When Li2ZnIn2Se4S (space group Cm) is calculated with HSE12s+SOC, the mean electron effective mass is 0.21 m_e.
We ran DFT-PBEsol on Pb2SeS3 (space group Pm) and found that its mean electron effective mass is 0.53 m_e.
We ran DFT-r2SCAN on Sr2ZnSe2F2 (space group P-4m2) and found that its mean electron effective mass is 0.29 m_e.
We ran vdW-DF-cx on SrCaS2 (space group R-3m) and found that its mean electron effective mass is 0.40 m_e.
When KCaBN2 (space group I-4m2) is calculated with DFT-r2SCAN, the mean electron effective mass is 0.52 m_e.
When KN3 (space group P4/mmm) is calculated with DFT (LDA), the mean electron effective mass is 0.65 m_e.
We ran rev-vdW-DF2 on Ba4NaCuO6 (space group C2/m) (remark: doubtful) and found that its mean electron effective mass is 4.28 m_e.
When ScGaAl2N4 (space group Pm) is calculated with mBJ, the mean electron effective mass is 0.34 m_e.
When Na3In3SeS5 (space group P31m) is calculated with DFT-PBEsol, the mean electron effective mass is 0.17 m_e.
When PoSe2 (space group C2/m) is calculated with vdW-DF, the mean electron effective mass is 0.22 m_e.
We ran DFT-PBEsol on Rb2KNaPt2C4 (space group Cm) and found that its mean electron effective mass is 0.23 m_e.
We ran DFT-HSE06 on Al2In2PAsSb2 (space group Cm) and found that its mean electron effective mass is 0.09 m_e.
When AgCuAl2S4 (space group I-42m) is calculated with AM05+U, the mean electron effective mass is 0.23 m_e.
When LaAlSeS (space group Pm) is calculated with DFT-r2SCAN, the mean electron effective mass is 0.46 m_e.
We ran DFT-PBEsol on Mg2Zn4S5Te (space group P3) and found that its mean electron effective mass is 0.17 m_e.
When Li2In2TeSe3 (space group C2) is calculated with DFT-PBEsol, the mean electron effective mass is 0.20 m_e.
When Ba2AgP (space group R3m) is calculated with DFT (LDA), the mean electron effective mass is 0.33 m_e.
When SrCaAuP (space group F-43m) is calculated with N12, the mean electron effective mass is 0.15 m_e.
We ran DFT (LDA) on Ag3InAl2Se6 (space group I-4) and found that its mean electron effective mass is 0.10 m_e.
When KGaGeSe2S2 (space group C2) is calculated with DFT-HSE06, the mean electron effective mass is 0.44 m_e.
We ran DFT-r2SCAN on MgHgS2 (space group Pmc2_1) and found that its mean electron effective mass is 0.20 m_e.
When BaAl2PbO6 (space group R-3) is calculated with HISS, the mean electron effective mass is 0.51 m_e.
We ran GFN1-xTB (tight binding) on B2NP (space group P-4m2) and found that its mean electron effective mass is 0.98 m_e.
When AgAlSiTe4 (space group I-4) is calculated with DFT-r2SCAN, the mean electron effective mass is 0.49 m_e.